Calculated properties

- cubic Mn5Zn3O8 (I-43m): r2SCAN+U calculated VBM–CBM gap 0.8 eV
- orthorhombic Ti2SiN4 (Pmma): DFT-r2SCAN calculated VBM–CBM gap 0.0 eV
- monoclinic CoInO5Te (P2_1/c): r2SCAN+U+rVV10 magnetization M 0.0 Bohr magnetons per atom
- hexagonal Zn4AuY (P-6m2): DFT-r2SCAN magnetization M 0.0 Bohr magnetons per atom
- tetragonal FeHfAs2 (P4/nmm): r2SCAN+rVV10 (remark: the magnetic order is undecided) magnetization M 0.0 Bohr magnetons per atom
- Mo2CrB2 (P4/mbm), double counting: fixed, bands: r2scan, kelvin: 600: r2SCAN+DMFT at 600 K with a fixed double counting, paramagnetic energy gap from paramagnetic DMFT 0.0 eV, DMFT mass renormalization 1.23, γ per formula unit (DMFT) 8.6 mJ/(mol K²), maximum persistent local moment μ_loc (one Cartesian component, paramagnetic DMFT) 0.29 μ_B, maximum instantaneous local moment along a single axis (DMFT) 1.87 μ_B
- trigonal CoFe7Zr4 (P-3m1): DFT-r2SCAN largest atom-resolved magnetic moment 2.68 μ_B, magnetization 0.95 T, abs((N_↑ − N_↓)/(N_↑ + N_↓)) at E_F 24 %, FM stabilisation energy against the most favourable competing order 64 meV per magnetic atom
- rhombohedral Sc2B (R-3m): DFT-r2SCAN mean atomic volume 20 Å³ per atom